Task: estimate the one-shot HSE06 on r²SCAN+rVV10 orbitals and geometries result for a free-standing (001) slab of nonpolar orthorhombic (Pbcn) ZrO2 with 6 cation layers (top and bottom surfaces each with 1 H2O added per 28 Å², Miller indices of the 5.0 × 5.6 × 5.2 Å cell) (remark: not checked against measurements; the Pbcn crystal isn't quite a minimum; it may have no barrier to the lower form; sensitive to the arrangement of H; only metastable; the k-mesh can miss a band edge).
Answer: electron affinity measured from the bulk E_C to the mean of the two surface vacuum levels 1.00 eV

Task: estimate the r²SCAN+rVV10 result for a free-standing (001) film of 5 cation layers cut from θ (C2/m) Al2O3 (indexed on a 11.8 × 2.9 × 5.6 Å cell, bare) (remark: not checked against measurements; the k-mesh can miss a band edge).
Answer: χ (from bulk CBM, face with higher E_vac) 4.57 eV

Task: estimate the one-shot HSE06 on r²SCAN+rVV10 orbitals and geometries result for a free-standing rutile (P42/mnm) SnO2(110) slab with 2 cation layers (unpassivated) (remark: not checked against measurements; the k-mesh can miss a band edge).
Answer: electron affinity measured from the bulk E_C to the mean of the two surface vacuum levels 6.33 eV

Q: What does one-shot HSE06 on r²SCAN+rVV10 orbitals and geometries give for a free-standing (001) slab of polar orthorhombic (Pca21) HfO2 with 6 cation layers ([001] polar axis, 1×2 in-plane cell, 3 F⁻ per 52 Å² cell added to the positive side, each paired with one F replacing O on the negative side) (remark: not checked against measurements; it may have no barrier to the lower form; only metastable; the k-mesh can miss a band edge)?
A: The bulk-based EA of the negatively polarized surface is 2.37 eV.

Task: estimate the r²SCAN+rVV10 result for free-standing α-Al2O3 in the corundum structure (R-3c, (0001) slab, thickness = 7 cation layers) (2×2 surface cell of 78 Å² with 1 La on Al sites in the outermost cation layer, unterminated, Miller indices referred to a 4.8 × 4.8 × 13.0 Å cell) (remark: not checked against measurements; the lowest empty level may be a vacuum state; the k-mesh can miss a band edge).
Answer: electron affinity χ on the dopant side 0.59 eV, electron affinity of the far surface 2.03 eV and calculated E_g (counting any surface states) 4.41 eV

Q: What does one-shot HSE06 on r²SCAN+rVV10 orbitals and geometries give for a free-standing (111) film of 8 cation layers cut from polar orthorhombic (Pca21) Hf0.5Zr0.5O2 (polar axis c, Hf and Zr in alternate planes, with 4 × (O replaced by 2 F) on each face per 45 Å² cell) (remark: not checked against measurements; the k-mesh can miss a band edge)?
A: The bulk-based EA of the negatively polarized surface is 4.77 eV.

Task: estimate the one-shot HSE06 on r²SCAN+rVV10 orbitals and geometries result for I41/amd TiO2 (anatase) as a freestanding (101) slab 6 cation layers thick (unpassivated slab, 2×1 in-plane supercell, 1 Ba in place of Ti and 1 missing O per 39 Å², dopants in the second cation plane) (remark: not checked against measurements; one-shot gaps come out too wide in this compound; the k-mesh can miss a band edge).
Answer: electron affinity χ on the dopant side 4.47 eV, electron affinity of the far surface 4.19 eV and calculated E_g (counting any surface states) 4.19 eV

Task: estimate the one-shot HSE06 on r²SCAN+rVV10 orbitals and geometries result for a free-standing rutile (P42/mnm) TiO2(110) slab with 6 cation layers (2×1 cell, bare, doped with 1 N for O and 1 F for O per 38 Å² cell, dopants in the outermost cation layer) (remark: not checked against measurements; one-shot gaps come out too wide in this compound; the k-mesh can miss a band edge).
Answer: electron affinity χ on the dopant side 4.08 eV, electron affinity of the far surface 4.38 eV and calculated E_g (counting any surface states) 3.47 eV

Q: What does HSE06 on r²SCAN+rVV10 geometries give for a freestanding GeO2 thin film with (110) surfaces and 2 cation layers derived from the orthorhombic α-PbO2-type structure (Pbcn) (indices in the a, b, c = 4.3, 5.3, 4.8 Å setting, adsorbate-free) (remark: not checked against measurements; the k-mesh can miss a band edge)?
A: The electron affinity measured from the bulk E_C to the mean of the two surface vacuum levels is 5.15 eV.

Q: What does one-shot HSE06 on r²SCAN+rVV10 orbitals and geometries give for I41/amd TiO2 (anatase) as a freestanding (101) slab 6 cation layers thick ((2×1) surface supercell, unpassivated, 2 Al_Ti + 1 V_O per 39 Å², dopants in the central layers) (remark: not checked against measurements; one-shot gaps come out too wide in this compound; the k-mesh can miss a band edge)?
A: The EA (higher-vacuum-level surface) is 4.25 eV, the χ (surface with lower E_vac) is 4.09 eV and the calculated E_g (counting any surface states) is 4.25 eV.

Task: estimate the one-shot HSE06 on r²SCAN+rVV10 orbitals and geometries result for I41/amd TiO2 (anatase) as a freestanding (101) slab 6 cation layers thick (unpassivated slab, 2×1 in-plane supercell, 1 Be in place of Ti and 1 missing O per 39 Å², dopants in the second cation plane) (remark: not checked against measurements; one-shot gaps come out too wide in this compound; the k-mesh can miss a band edge).
Answer: electron affinity χ on the dopant side 4.77 eV, electron affinity of the far surface 4.20 eV and calculated E_g (counting any surface states) 3.88 eV